Calculated properties

| Formula | System | Method | Remark | Result |
|---|---|---|---|---|
| a-SiO<sub>2</sub>, 1.4 free OH per square nanometre | ligand transfer O* + SOCl2 → O-SOCl* + Cl*, which hands Cl to a top Si atom (originally bonded to 4 O), 1.45 nm² cell | r2SCAN+rVV10 | not checked against measurements; one patch of a glass that a learned potential made; the barrier may be largely the molecule's release from another site; the site is in a strained three-membered ring; the surface is metastable, as it has a lower form | energy barrier from the adsorbed state 1.58 eV; energy of the transition state relative to the isolated reactants 0.83 eV; energy barrier for the back reaction 2.21 eV; overall activation barrier (maximum energy increase from any state to a subsequent one) 1.58 eV |
| H-Si(110) surface with each top Si atom singly terminated | etch step (*Si)(*SiH)2SiCl + H2O(g) → (*Si)(*SiH)SiCl(OH) + *SiH2 (H2O breaking the Si-Si chain bond), 1.25 nm² cell | HSE06-D3(BJ)//r2SCAN+rVV10 with a CCSD(T) cluster correction | r2SCAN+rVV10 missed its lab check on barriers | activation energy E<sub>a</sub> with respect to the adsorbed reactant state 2.80 eV; E(TS) − E(separated reactants) 2.65 eV; energy barrier for the reverse reaction 2.06 eV |
| β-Si3N4(0001) with 6.0 NH2 and 6.0 NH per nm² | etch step (*N)2(*NH)Hf(NH2) + HF(g) + H2O(g) → (*N)2(*NH)HfF + H2O(g) + NH3(g) (HF replacing NH2, with H2O as the proton's relay; Hf in place of the reacting Si atom; the site also has a dative bond to *NH), 1.50 nm² cell | rev-vdW-DF2//r2SCAN+rVV10 | r2SCAN+rVV10 missed its lab check on barriers; a barrierless path may exist; a higher saddle may lie on the way; the saddle covers only a later part of the step; the saddle may be that of another motion | activation energy relative to the start of the reaction path 0.34 eV; E(TS) − E(separated reactants) -2.01 eV; overall barrier height (greatest energy of any state above any preceding one, desorption steps included) 1.01 eV |
| Si<sub>0.5</sub>Ge<sub>0.5</sub>(100)-(2×1) with one H per dimer atom | etch step (*Ge)2(*SiH)GeF + HF(g) + H2O(g) → (*Ge)2GeF2 + *SiH2 + H2O(g) (HF breaking the Ge-Si dimer bond, with H2O as the proton's relay), 1.22 nm² cell | ωB97M-V//r2SCAN+rVV10 | r2SCAN+rVV10 missed its lab check on barriers; one random arrangement of the alloy | energy barrier from the adsorbed state 1.67 eV; energy of the transition state relative to the isolated reactants 0.75 eV; barrier for the reverse step, starting from the adsorbed products 1.92 eV |